Simulation summary

We ran r2SCAN+rVV10 on the (1 1 1) face of orthorhombic BaSc2Te4 (Pnma) and found that its surface energy is 0.67 J/m2.

When Co19Si8B4 (C2) is calculated with DFT (r2SCAN), the density is 7.51 g/cm³, the energy above competing phases is -7 meV/atom, the cohesive energy is 5.23 eV/atom and the states at Fermi level is 0.29 per eV per atom.

We ran DFT (r2SCAN) on monoclinic CoNi3Si4 (P21/m) and found that its bulk modulus is 190 GPa.

We ran DFT (r2SCAN) on orthorhombic La3Sn4 (Cmcm) and found that its surface energy of the lowest termination of the easiest face is 0.67 J/m².

We ran r2SCAN+rVV10 on trigonal Sc3CuGa2 (P-3m1) and found that its net moment is 0.00 μB/atom.

We ran DFT (r2SCAN) on trigonal W5InB18 (P3m1) and found that its bulk modulus is 235 GPa.

We ran DFT (r2SCAN) on the (01-1) surface of CaGd4O7 (P-1) and found that its ionization energy is 5.63 eV.

We ran r2SCAN+rVV10 on La3PtSn (Pnma) and found that its volume is 31.5 Å³/atom.